When a lanthanum dopant on a scandium site (site 2 of 2) in Sc$_2$AlGaO$_6$ (R3, rhombohedral) (1-in-8 replacement) is calculated with HSE06, the theoretical largest spacing between adjacent energy levels near the Fermi level is 6.231 eV and the theoretical HOMO-LUMO gap is 6.231 eV.

In the lab, Pb0.5Sr0.5TiO3 (alloy) shows an optical gap of 3.55 eV (film). We ran PBEsol on a neutral native oxygen interstitial in SrPbTi$_2$O$_6$ (Amm2, orthorhombic) (30-atom supercell) and found that its theoretical largest spacing between adjacent energy levels near the Fermi level is 1.719 eV and its theoretical HOMO-LUMO gap is 1.719 eV.

When undoped Sc2O3 (cubic, Ia-3) is measured, the band gap is 6.0 eV. We ran PBE on an arsenic dopant on an oxygen site in Sc$_2$O$_3$ (R$\bar{3}$c, rhombohedral) (1-in-24 replacement) and found that its theoretical largest spacing between adjacent energy levels near the Fermi level is 1.446 eV and its theoretical HOMO-LUMO gap is 0.688 eV.

We ran PBE on a neutral selenium antisite on the mercury site in ordered Cd$_{0.5}$Hg$_{0.5}$Se (R3m, rhombohedral) (28-atom supercell) and found that its theoretical largest spacing between adjacent energy levels near the Fermi level is 0.284 eV and its theoretical HOMO-LUMO gap is 0.284 eV.